Computed values

| compound | symmetry | system | method | remark | result | experiment |
|---|---|---|---|---|---|---|
| Hg3ZnS2Te2 | Pmm2 | -1.2% biaxial strain in the (001) plane | DFT (PBEsol) | - | total energy per atom referenced to zero strain 1.242 meV/atom; avg. in-plane stress (+ = tension) -0.597 GPa | - |
| TaNbBi2 | Pmm2 | - | DFT (PBEsol) | - | volume per atom 22.4 Å³ per atom | - |
| intermetallic FePt2Zn | P4/mmm | - | HISS | - | volume per atom 14.4 Å³ per atom | - |
| CaSn2S3 | I4/mmm | - | DFT (PBEsol) | - | lowest Γ-point phonon frequency excluding acoustic modes (imaginary reported as negative) 54.60 1/cm | - |
| yttrium gallium germanide YGa2Ge2 | P-3m1 | - | DFT-LDA | doubtful: it includes the strain energy of another functional's geometry | ΔEf -0.38 eV per atom | - |
| intermetallic LaAgGa2Al | Imm2 | - | SevenNet-l3i5 (machine-learned potential) | - | incompressibility 73 GPa | - |
| Mg2Ti2Au2AgZn | P-4m2 | - | HSE06 hybrid DFT | - | ΔEf -0.28 eV per atom | - |
| hcp Co | - | under uniaxial strain of +2% in the [1-100] direction | HSEsol | doubtful: the result may have an error that comes from the set-up or the analysis | lowest Γ-point phonon frequency excluding acoustic modes (imaginary reported as negative) -224.6 1/cm | - |
| Fr2MnCdBrCl5 | Cm | - | SCAN+rVV10 | doubtful | direction-averaged hole mass mh (harmonic mean) 6.753 m₀ | - |
| sodium lithium beryllium phosphide NaLiBe2P2 | P-3m1 | - | PET-OMAD-S (machine-learned potential) | - | incompressibility 53 GPa | - |
| wurtzite BP | P6_3mc | - | r2SCAN meta-GGA | - | lattice constant a 3.188 angstrom; unit-cell parameter c 5.290 angstrom; ρ 2.981 g/cc; average distance from each atom to its closest neighbor 1.957 angstrom; shortest B–neighbor distance in the first coordination shell 1.957 angstrom; longest B bond length in the first coordination shell 1.979 angstrom | BP (sphalerite, F-43m): density = 2.97 g/cm³ (theoretical (X-ray) density) |
| zirconium nickel arsenide Zr2NiAs4 | P-4m2 | - | HSE06 hybrid DFT | - | lowest Γ-point phonon frequency excluding acoustic modes (imaginary reported as negative) 94.58 1/cm | - |
| scandium aluminum nitride Sc3Al2N5 | I4/mmm | - | r2SCAN meta-GGA | - | volume per atom 10.4 Å³ per atom | - |
| Zn2InAl2 | I4/mmm | - | r2SCAN+SOC | - | volume per atom 18.3 Å³ per atom | - |
| potassium zinc cadmium arsenide KZn2Cd2As3 | R-3m | - | SevenNet-l3i5 (machine-learned potential) | without LO-TO splitting | ω_max(Γ) 208 1/cm | - |
| Na2PbSnCl6 | R3 | -2% uniaxial strain along [0001] | HSE06 hybrid DFT | - | calculated E_gap 4.31 eV | - |
| BaSrCa3Te5 | Cm | - | DFT (PBEsol) | - | mean interatomic distance between calcium and its 6 nearest neighbouring atoms 3.196 angstrom; mean interatomic distance between strontium and its 6 nearest neighbouring atoms 3.281 angstrom | - |
| yttrium lutetium gallium boride Y3LuGa3B | Cm | - | LAK | - | calculated E_gap 0.00 eV | - |
| alpha-TeO2 | P4_12_12 | (110)-plane biaxial strain: -2% | DFT (PBEsol) | - | total energy per atom referenced to zero strain 5.791 meV/atom; avg. in-plane stress (+ = tension) -3.463 GPa | - |
| intermetallic SrAg5Zn | I-4m2 | - | SCAN | - | electronic DOS in a window of about ±0.2 eV centered on the Fermi energy 0.376 states/eV per atom | - |
| scandium gallium aluminum nitride Sc2GaAlN4 | P4/mmm | 3 GPa | PET-OMAD-S+D3(BJ) (machine-learned potential) | - | volume per atom 9.8 Å³ per atom | - |
| monoclinic Ga2O3 | - | - | DFT (PBEsol) | - | lowest Γ-point phonon frequency excluding acoustic modes (imaginary reported as negative) 105.7 1/cm; direction-averaged lattice contribution to the thermal conductivity at 300 K 16.64 W m-1 K-1; κl,avg (300 K, no isotope scattering) 16.80 W m-1 K-1 | thermal conductivity = 21 W/(m K) (β) |
| monoclinic Cu2GeS3 | Cc | [001] axis strained by +1.6%, remaining dimensions unchanged | PET-MAD-S 1.6 (machine-learned potential) | without LO-TO splitting | ω_max(Γ) 380 1/cm | - |
| molybdenum zinc indium fluoride MoZnInF6 | P312 | - | HSE06 hybrid DFT | - | ΔEf -2.32 eV per atom | - |
| Ta2Mn | I4/mmm | - | DFT (PBEsol) | without LO-TO splitting | ω_max(Γ) 260 1/cm | - |
| Heusler TiNi2In | - | - | DFT-LDA | - | lowest Γ-point phonon frequency excluding acoustic modes (imaginary reported as negative) 126.2 1/cm | - |
| Na2CdHfSe2Te2 | Fmm2 | - | MACE-MPA-0 (machine-learned potential) | - | ΔEf -0.85 eV per atom | - |
| Au2Al2SSe3 | C2 | - | r2SCAN meta-GGA | - | calculated min. direct gap 2.559 eV | - |
| SrPbSSe | R3m | - | r2SCAN meta-GGA | - | calculated E_gap 2.03 eV | - |
| LiSb3O4Br2 | Amm2 | - | HSE06 hybrid DFT | - | calculated E_gap 2.43 eV | - |
| Ta2VMnCo2 | C2/m | - | r2SCAN meta-GGA | doubtful | ΔEf -0.18 eV per atom | - |
| intermetallic Sc2ZnAl3 | Pmm2 | - | DFT (PBEsol) | without LO-TO splitting | ω_max(Γ) 391 1/cm | - |